diamond cubic Si (Fd-3m), interstitial Cr, in the growth that favours it most, with chemical potentials relative to the elements of -0.79 eV for Cr; r2SCAN with HSE06 band edges (remark: a lower state may be missing; the defect may not keep this charge in a larger cell; an unsure finite-size correction); E_f(q = +3, E_F = E_VBM): 2.77 eV
bare Ru(0001), reaction Hf(OiPr)4 → Hf(OiPr)3* + OiPr* (Hf(OiPr)4 = tetraisopropoxohafnium) at a full inhibitor layer of butanethiol (bound by BuSH → C4H9S* + ½ H2; 5.7 per nm²), less one molecule per cell,, 1.57 nm² cell; optB88-vdW//r2SCAN+rVV10 (remark: not checked against measurements; from a constrained structure, not a true saddle); transition-state energy referenced to the reactants at infinite separation: 2.82 eV; ΔE‡ (from the adsorbed state): 4.19 eV; transition-state energy difference between the inhibited and uninhibited surfaces (inhibited − uninhibited, each at its best site): 5.15 eV
Cu(111) (clean) vs. a-SiO2 (4.1 OH nm⁻²), initial uptake of (cyclopentadienyl)tris(dimethylamido)hafnium after the inhibitor trichloro(propyl)silane (100 Pa; a full layer wherever it stays), 10 Pa precursor partial pressure; transition-state theory on r2SCAN+rVV10 (no better than guessing on published processes) (remark: this method missed its lab check on sticking probabilities; first steps on ideal surfaces, not a film's selectivity; one patch of a glass that a learned potential made; the slab has a lower form; this approach missed its lab check on selectivity; uptake on Cu(111) is rough); lg of the substrate-to-substrate uptake rate ratio, Cu(111) divided by SiO2, T = 150 °C: -6.4; lg of the substrate-to-substrate uptake rate ratio, Cu(111) divided by SiO2, T = 250 °C: -6.4
Ge_Si in CsCl-type RuSi(110) (Ru/Si termination, site depth 4.2 Å); rev-vdW-DF2 (remark: this method missed its lab check on pure metals); ΔE_sub (Ge from Ge(s), Si to Si(s)): 0.91 eV
Ru(OH)* → RuO* + H* on the Al-terminated RuAl(100) surface; harmonic transition-state theory on rev-vdW-DF2 (remark: this method missed its lab check on barriers); log10 of the rate constant of the forward reaction in s⁻¹ at 200 °C: 1.8; log10 of the rate constant of the forward reaction in s⁻¹ at 300 °C: 3.5; log10 of the rate constant of the forward reaction in s⁻¹ at 400 °C: 4.7; lg(k_rev/s⁻¹) at 300 °C, site-normalised, unit coverages: 4.6
AlHCl2(a) → AlHCl(a) + Cl(a) on CoAl(110)-Al/Co; rev-vdW-DF2; Al–Cl distance in the transition state, breaking bond: 2.55 Å; magnitude of the imaginary frequency at the transition state in the rigid-slab approximation: 78 1/cm; total net Bader charge of the adsorbed species in the TS geometry: -0.04 e; ZPE(TS) − ZPE(reactant state): -0.01 eV
the gas-phase dissociation Ag(PF3) → Ag + PF3; B2GP-PLYP-D3(BJ)//ωB97X-D3(BJ) (remark: not checked against measurements); dissociation energy at 0 K: 0.10 eV
GaAs (F-43m, no. 216), ordered alloy with sulfur at a site fraction x = 1/8 on the arsenic sublattice, neutral Ga8As7S supercell, space group F-43m, uniaxial tension along [111], all other stress components relaxed; RPBE; true tensile stress σ at ε = 1%: 0.79 GPa; true tensile stress σ at ε = 2.5%: 2.02 GPa; true tensile stress σ at ε = 5%: 3.90 GPa; true tensile stress σ at ε = 7.5%: 5.53 GPa; true tensile stress σ at ε = 8.8%: 6.10 GPa; true tensile stress σ at ε = 10%: 6.51 GPa
La on Al's site in a stack of amorphous Al2O3 between W(110) electrodes with 6.2 more O per nm², 2.9 Å from the electrode's outer plane at interface 1, at a site bonded to 4 O, 8.8×10¹³ per cm²; GGA-PBEsol (remark: one site in one model; includes a wider rearrangement of the stack; only its sign was checked against measurements); ΔΦ_e, positive for increasing effective work function: 0.25 eV
amorphous InGaZnO4, O atom (neighbours Zn at 1.89 Å (which has 4 O), Zn at 1.94 Å (4 O), Ga at 2.01 Å (5 O), In at 2.34 Å (6 O)), sample 2, generated by quenching, no defect introduced, smeared by 1 eV, energy axis anchored to the peak position measured for ZnO; LAK with a full core hole on r2SCAN geometries (remark: such values missed their lab check; a learned potential made the glass); onset energy of the oxygen K-edge NEXAFS spectrum at the 0.25 Mb level: 532.27 eV; center of gravity of the O K-edge absorption from 528 to 548 eV: 538.77 eV; energy of the 1st of 3 peaks in the oxygen K-edge X-ray absorption spectrum: 533.9 eV; O K-edge absorption peak energy (2nd of 3 peaks): 537.8 eV; O K-edge XAS peak energy E_peak (3rd of 3): 543.9 eV
BaZnGe (P63/mmc), r2SCAN structure; LAK + Boltzmann transport with a constant relaxation time (remark: the same calculation in r2SCAN missed its lab check on Hall coefficients for a constant mean free path; the mean Hall coefficient's sign depends on the scattering that is assumed; so anisotropic that a polycrystal's value can lie far from the mean); ordinary Hall coefficient for B ∥ a and ω_cτ ≪ 1 at 295 K (R_H < 0 for electrons): -6.66 ×10⁻¹⁰ m³/C; weak-field ordinary Hall constant at 295 K for a c-axis field (positive if hole-like): 96.7 ×10⁻¹⁰ m³/C; direction-averaged ordinary low-field Hall coefficient R_H at 295 K (negative for electrons): 27.8 ×10⁻¹⁰ m³/C
In3AlAs4 (P-43m), B on As's site, an ordered alloy; r2SCAN+rVV10 with HSE06 band edges (remark: a further charge may be stable); maximum stable charge state, q_max: 0.00 e; lowest stable net charge: -2 e
HfO2/In-terminated InAs(001), O atom (bonded to 2 Hf at 1.92 to 2.01 Å with an angle of 138°; 2.6 Å into the amorphous HfO2 from the interface) in a stack; r2SCAN ΔSCF on HSE06 geometries (remark: atoms' shifts narrowly missed their lab check; one small model of the interface); O 1s BE shift (reference: mean peak position inside the amorphous HfO2 film): -0.81 eV
an isolated pair of neutral Li and Xe atoms, lowest electronic state found, the interaction energy over the bare nuclei's repulsion; scalar-relativistic r2SCAN (remark: not checked against measurements); screening function φ(0.35 Å): 0.143; screening function φ(0.4 Å): 0.118; screening function φ(0.45 Å): 0.0998; screening function φ(0.5 Å): 0.0850; screening function φ(0.6 Å): 0.0619; screening function φ(0.7 Å): 0.0451
YNiAl2 (Cmcm), r2SCAN structure, axes a < c < b; PBEsol + Boltzmann transport with a constant mean free path (remark: not checked against measurements); transverse Lorentz-force magnetoresistance Δρ/ρ (mean over three axes, B × MFP = 100 T nm): 0.92 %; transverse Lorentz-force magnetoresistance Δρ/ρ (mean over three axes, B × MFP = 1000 T nm): 24 %; longitudinal orbital magnetoresistance Δρ/ρ at Bℓ = 100 T nm, averaged over three axes: 0.32 %; longitudinal orbital magnetoresistance Δρ/ρ at Bℓ = 1000 T nm, averaged over three axes: 7.5 %
the gas-phase dissociative electron attachment e⁻ + GaMe2(NHtBu) → GaMe(NHtBu) + CH3⁻; ωB97M-V//ωB97X-D3(BJ) (remark: not checked against measurements); thermodynamic threshold energy at 0 K: 3.21 eV
(100) facet of δ-ZnCl2, reaction Zn* + 2 Cl* + HCOOH(g) → Zn vacancy + ZnCl(HCOO)(g) + HCl(g) at a top Zn atom (originally bonded to 4 Cl), A = 1.82 nm² per surface cell; HSE06-D3(BJ)//r2SCAN+rVV10 (remark: r2SCAN+rVV10 missed its lab check on which materials etch); overall reaction energy, normalized per atom removed: 3.14 eV
amorphous oxide with a metal composition of In:Ga:Zn = 1:1:2, O atom (bonded to 1 In, 2 Ga and 1 Zn; 3.15 Å from the defect) at interstitial H (charge -1; as H on metal; nearest metals Zn at 1.7 Å, Zn at 1.7 Å, Ga at 2.5 Å, Zn at 3.0 Å and Ga at 3.2 Å); LAK on r2SCAN geometries (remark: such values missed their lab check; a learned potential made the glass; usually not the lowest form at this charge); C_Q (e²qQ/h) of ¹⁷O: -2.41 MHz
amorphous In-Ga-Zn oxide (In:Ga:Zn = 2:1:1), 11 O atoms (those within 4 Å of the defect) at an O vacancy holding one H (charge +1; as H on metal; the missing O was bonded to 2 Ga and 1 Zn; nearest metals Ga at 1.8 Å, Zn at 1.9 Å, Ga at 2.6 Å, Ga at 2.7 Å and Ga at 3.7 Å); r²SCAN (remark: not checked against measurements; a learned potential made the glass; without the cell's charged background, about 0.2 eV higher per unit of positive charge); mean O 1s ΔBE (initial state, same atoms, defective minus defect-free): 0.10 eV
Al_ad on Al-terminated C2/m CuAl(11-1), surface atoms shifted to the lowest-energy configuration found at the cut's own periodicity, cell setting with β = 125°; r²SCAN (remark: this method missed its lab check on pure metals' adatoms; another, rearranged cut of this plane is lower; this form of the face wouldn't be stable in equilibrium); hopping barrier along [1-10]: 0.79 eV
tetragonal (P42/nmc) Hf0.5Zr0.5O2 with Ca on 3.12% of the cation sites and compensating vacancies on 1.56% of the O sites, clamped to the polar phase's (111) plane at -3% biaxial strain, in its own lowest orientation, one quasi-random Zr16Hf15CaO63 cell; r2SCAN+rVV10 (remark: not checked against measurements; the tetragonal cell is distorted, and is tetragonal only on average); shortest pseudocubic lattice parameter: 5.118 Å; intermediate pseudocubic lattice constant: 5.127 Å; largest of the three pseudocubic cell lengths: 5.257 Å
cation–anion codoped Pca2₁ ZrO2 (Al on 6.25% of cation sites, F on 3.12% of anion sites), stress-free, one Zr30Al2O62F2 SQS, monodomain, 1 = long axis, 3 = polarization direction with fluorite as the nonpolar reference; r2SCAN+rVV10; clamped-ion e33: 0.59 C/m²; internal-relaxation part of the piezoelectric stress coefficient e33: -2.35 C/m²; clamped-ion C33: 430 GPa
WO3 (P21/c, no. 14), Ti_i defect; r2SCAN with HSE06 band edges + a hydrogenic model with r2SCAN's band mass (remark: a lower state may be missing; less sure for a partly filled d or f shell; the host's gap is unsure); charge-state transition level (4+/3+) referenced to the VBM: 2.90 eV; charge-state transition level (4+/3+) under the CBM: 0.20 eV; charge-state transition level (3+/2+) referenced to the VBM: 3.00 eV; charge-state transition level (3+/2+) under the CBM: 0.11 eV; charge-state transition level (2+/1+) referenced to the VBM: 3.05 eV; charge-state transition level (2+/1+) under the CBM: 0.05 eV
bare TiSi2 (001) substrate (C54 phase), C atom (bonded to 3 H and C; C-C 1.52 Å) of intact adsorbed acetylacetone (enol), surface concentration Γ = 0.64 nm⁻²; PBEsol ΔSCF on r2SCAN+rVV10 geometries (remark: its lab check passed, but had no case like this; the thin slab distorts; the surface is metastable, as it has a lower form); C 1s BE (vs. E_F, one-point calibration to experiment): 285.19 eV